Computed values

1. strontiofluorite (SrF2), fluorine-site sulfur (S_F), substituted fraction x = 1/16: DFT (PBEsol) length of lattice vector a 5.871 Å, mean dopant–neighbour distance over the 4 closest atoms 2.703 Å, atomic volume change ΔΩ/Ω0 5.993 %
2. Ge2SiC in P3m1, germanium-site aluminum (Al_Ge) (3-fold site), substituted fraction x = 1/18: DFT (PBEsol) length of lattice vector a 3.513 Å, lattice parameter c 6.007 Å, mean dopant–neighbour distance over the 3 closest atoms 2.132 Å, atomic volume change ΔΩ/Ω0 -0.718 %
3. GaMg2AgS4 in Pmn21: DFT (r2SCAN) length of lattice vector a 8.074 Å, lattice parameter b 6.757 Å, lattice parameter c 6.485 Å, density ρ 3.327 g cm⁻³, mean nearest-neighbour (NN) spacing 2.353 Å, average distance from S to its 4 nearest neighbors 2.436 Å
4. Ca5Si3 in Fmmm, silicon-site aluminum (Al_Si) (8-fold site), substituted fraction x = 1/12: DFT (PBEsol) length of lattice vector a 10.75 Å, lattice parameter b 10.74 Å, lattice parameter c 14.62 Å, mean dopant–neighbour distance over the 8 closest atoms 3.291 Å, atomic volume change ΔΩ/Ω0 1.345 %